DFT results

When Ba6As3N (R-3) is calculated with r2SCAN+rVV10, the m* of holes parallel to the (001) plane is 11 m_e and the hole effective mass along the c axis is 18 m_e.
We ran r2SCAN+U on perovskite CrPuO3 and found that its hole mass along the a-axis is 3.2 m_e, its hole effective mass along the c axis is 7.8 m_e and its hole effective mass along b is 24 m_e.
We ran r2SCAN+rVV10 on NaNdGa4Se8 (Fddd) and found that its hole mass along the a-axis is 0.78 m_e, its hole effective mass along b is 0.80 m_e and its hole effective mass along the c axis is 2.2 m_e.
We ran r2SCAN+rVV10 on AgZnGaTe3 (Cm, no. 8) and found that its hole effective mass along b is 0.18 m_e, its hole effective mass along the c axis is 1.0 m_e and its effective mass of holes normal to the (100) plane is 32 m_e.
We ran r2SCAN on Ba3Si4P6 (P21/m, no. 11) and found that its valence-band hole effective mass at an angle of 2° to c is 0.51 m_e, its hole effective mass along b is 0.53 m_e and its hole effective mass at 2° from the normal to the bc plane is 0.74 m_e.
When Ba2ZnBi2 (Ibam) is calculated with r2SCAN+rVV10, the hole effective mass along b is 0.35 m_e, the hole mass along the a-axis is 0.52 m_e and the hole effective mass along the c axis is 0.72 m_e.
We ran r2SCAN+U on CoMo2Sb2O10 (C2/c) and found that its mh at 13° to the (001) plane normal is 2.0 m_e, its hole effective mass along b is 4.2 m_e and its hole effective mass at 13° from the a axis is 5.5 m_e.
When RbCuPu2S4 (Cmcm, no. 63) is calculated with r2SCAN, the hole mass along the a-axis is 1.9 m_e and the hole effective mass along the c axis is 2.0 m_e.
We ran r2SCAN+rVV10 on K2RuBr2Cl4 (Fmmm) and found that its hole effective mass along b is 1.5 m_e and its hole effective mass along the c axis is 1.7 m_e.
When FrCuS (Cmcm, no. 63) is calculated with r2SCAN+rVV10, the hole effective mass along the c axis is 0.25 m_e, the hole mass along the a-axis is 4.8 m_e and the hole effective mass along b is 18 m_e.
When MnHfBr6 (P-31c, no. 163) is calculated with r2SCAN+U+rVV10, the m* of holes parallel to the (001) plane is 6.1 m_e and the hole effective mass along the c axis is 44 m_e.
We ran r2SCAN on BaCuF6 (P-1, no. 2) and found that its m*h (∥ [1−1−1]) is 3.1 m_e and its hole effective mass at 8° from [110] is 34 m_e.
We ran r2SCAN+rVV10 on C7H16NPSi (P21/m, no. 11) and found that its hole effective mass along b is 2.5 m_e, its hole effective mass at 18° from [101] is 3.9 m_e and its hole effective mass at 11° from [10−1] is 16 m_e.
When PtSeBr2 (P-1, no. 2) is calculated with r2SCAN+rVV10, the hole effective mass at 13° from [11−1] is 0.52 m_e, the hole effective mass at 14° from [101] is 3.3 m_e and the hole effective mass at 5° from [1−10] is 4.4 m_e.
We ran r2SCAN on Cs2BaV2O7 (R-3m, no. 166) and found that its m* of holes parallel to the (001) plane is 6.4 m_e.
When Na3GdI3Br3 (R3, no. 146) is calculated with r2SCAN+rVV10, the m* of holes parallel to the (001) plane is 1.5 m_e and the hole effective mass along the c axis is 26 m_e.
When MnInSnCl5 (C2/c, no. 15) is calculated with r2SCAN+U+rVV10, the valence-band hole effective mass at an angle of 15° to c is 1.3 m_e, the hole effective mass along b is 4.3 m_e and the hole effective mass at 15° from the normal to the bc plane is 6.6 m_e.
When K2SnI2Cl2 (C2/m, no. 12) is calculated with r2SCAN+rVV10, the valence-band hole effective mass at an angle of 5° to c is 0.64 m_e, the hole effective mass along b is 0.90 m_e and the hole effective mass at 5° from the normal to the bc plane is 4.8 m_e.
We ran r2SCAN on Ta3NbS6 (P6322, no. 182) and found that its m* of holes parallel to the (001) plane is 0.29 m_e and its hole effective mass along the c axis is 0.13 m_e.
We ran r2SCAN+rVV10 on RbTlS3 (P21) and found that its hole mass along the a-axis is 0.60 m_e, its hole effective mass along b is 4.2 m_e and its hole effective mass mh* normal to the (001) plane is 4.7 m_e.
When SiO2 (Ima2, no. 46) is calculated with r2SCAN, the hole mass along the a-axis is 2.4 m_e, the hole effective mass along b is 13 m_e and the hole effective mass along the c axis is 16 m_e.
We ran r2SCAN+U on LiTlMoF6 (C2, no. 5) and found that its hole effective mass at 11° from [10−1] is 2.8 m_e, its hole effective mass along b is 16 m_e and its hole effective mass at 17° from [101] is 23 m_e.
We ran r2SCAN on Pb3Cd2O8 (C2/m, no. 12) and found that its hole effective mass along b is 1.1 m_e, its hole effective mass at 5° from the a axis is 2.7 m_e and its mh at 5° to the (001) plane normal is 46 m_e.
We ran r2SCAN+rVV10 on Rb2TmYTe4 (P2/m, no. 10) and found that its hole mass along the a-axis is 0.38 m_e, its hole effective mass along b is 0.38 m_e and its hole effective mass mh* normal to the (001) plane is 2.6 m_e.